Calculated properties

Task: estimate the transition-state theory on r²SCAN+rVV10 result for the reaction Si-H + HF → Si-F + H2 of one molecule with one Si-H bond in a-Si:H (10% H, H12Si108 cell) (at one 1.5 Å bond picked for a low product, with the attacked Si bonded to 1 H and 3 Si, and the leaving H to 1 Si) (remark: not checked against measurements; a learned potential made the glass; some cells of the glass have a lower form; may be several orders of magnitude too high; no tunnelling or back reaction).
Answer: log10 of the rate per bond in s⁻¹ (in equilibrium with the gas at 1 bar, 25 °C) -11.4

Task: estimate the transition-state theory on r²SCAN+rVV10 result for the reaction Hf-O + H2O → Hf-OH + H-O of one molecule with one Hf-O bond in amorphous HfAl2O5 (at one 2.07 Å bond picked for a low transition state, with the attacked Hf bonded to 7 O, and the leaving O to 2 Al and 1 Hf at angles of 103° and 104° to the bond) (remark: not checked against measurements; a learned potential made the glass; other bonds change too; the search is unsure in glasses with a metal; the attacked bond doesn't fully break; includes a lasting rearrangement of the glass; no tunnelling or back reaction).
Answer: log10 of the rate per bond in s⁻¹ (in equilibrium with the gas at 1 bar, 400 °C) 4.8 and log10 of the rate per bond in s⁻¹ (in equilibrium with the gas at 1 bar, 900 °C) 4.9

Q: What does transition-state theory on r²SCAN+rVV10 give for the reaction Si-O + H2O → Si-OH + H-O of one molecule with one Si-O bond in amorphous CaMgSi2O6 (at one 1.91 Å bond picked for a low product, with the attacked Si bonded to 5 O, and the leaving O to 2 Si and 1 Mg at angles of 93° and 138° to the bond) (remark: not checked against measurements; a learned potential made the glass; other bonds change too; may be several orders of magnitude too high; the search is unsure in glasses with a metal; the highest of 2 saddles; no tunnelling or back reaction)?
A: The log10 of the rate per bond in s⁻¹ (in equilibrium with the gas at 1 bar, 25 °C) is -2.7.

Q: What does transition-state theory on r²SCAN+rVV10 give for the reaction Zr-O + H2O → Zr-OH + H-O of one molecule with one Zr-O bond in ZrSiO4 in the amorphous state (at one 2.02 Å bond picked for a low product, with the attacked Zr bonded to 6 O, and the leaving O to 3 Zr at angles of 92° and 159° to the bond) (remark: not checked against measurements; a learned potential made the glass; other bonds change too; the search is unsure in glasses with a metal; rough, as the saddle's unstable mode wasn't resolved; the attacked bond doesn't fully break; a higher saddle may lie on the way; no tunnelling or back reaction)?
A: The log10 of the rate per bond in s⁻¹ (in equilibrium with the gas at 1 bar, 400 °C) is -2.1 and the log10 of the rate per bond in s⁻¹ (in equilibrium with the gas at 1 bar, 900 °C) is 0.5.

Task: estimate the transition-state theory on r²SCAN+rVV10 result for the reaction Hf-O + H2O → Hf-OH + H-O of one molecule with one Hf-O bond in amorphous HfSiO4 (at one 1.98 Å bond picked as typical, with the attacked Hf bonded to 6 O, and the leaving O to 1 Si and 1 Hf at an angle of 134° to the bond) (remark: not checked against measurements; a learned potential made the glass; other bonds change too; the search is unsure in glasses with a metal; the attacked bond doesn't fully break; no tunnelling or back reaction).
Answer: log10 of the rate per bond in s⁻¹ (in equilibrium with the gas at 1 bar, 400 °C) 0.3 and log10 of the rate per bond in s⁻¹ (in equilibrium with the gas at 1 bar, 900 °C) 3.0

Task: estimate the transition-state theory on r²SCAN+rVV10 result for the reaction P-O + NH3 → P-NH2 + H-O of one molecule with one P-O bond in B/P co-doped amorphous silica (3 B and 2 P per 14 Si, Si28B6P4O75 supercell) (at one 1.58 Å bond picked as typical, with the attacked P bonded to 4 O, and the leaving O to 1 B and 1 P at an angle of 140° to the bond) (remark: not checked against measurements; the glass is a bond-switching model; other bonds change too; rough, as the saddle's unstable mode wasn't resolved; no tunnelling or back reaction).
Answer: log10 of the rate per bond in s⁻¹ (in equilibrium with the gas at 1 bar, 400 °C) -8.9 and log10 of the rate per bond in s⁻¹ (in equilibrium with the gas at 1 bar, 900 °C) -3.3

Q: What does transition-state theory on r²SCAN+rVV10 give for the reaction Hf-O + NH3 → Hf-NH2 + H-O of one molecule with one Hf-O bond in amorphous HfO2 (at one 2.04 Å bond picked as typical, with the attacked Hf bonded to 6 O, and the leaving O to 3 Hf at angles of 103° and 140° to the bond) (remark: not checked against measurements; a learned potential made the glass; other bonds change too; may be several orders of magnitude too high; the search is unsure in glasses with a metal; the attacked bond doesn't fully break; counted from a lower form of the glass; no tunnelling or back reaction)?
A: The log10 of the rate per bond in s⁻¹ (in equilibrium with the gas at 1 bar, 25 °C) is -40.7.

Task: estimate the transition-state theory on r²SCAN+rVV10 result for the reaction Ge-O + H2O → Ge-OH + H-O of one molecule with one Ge-O bond in GeO2 in the amorphous state (at one 1.76 Å bond picked as typical, with the attacked Ge bonded to 4 O, and the leaving O to 2 Ge at an angle of 126° to the bond) (remark: not checked against measurements; a learned potential made the glass; other bonds change too; may be several orders of magnitude too high; the highest of 2 saddles; no tunnelling or back reaction).
Answer: log10 of the rate per bond in s⁻¹ (in equilibrium with the gas at 1 bar, 25 °C) -9.9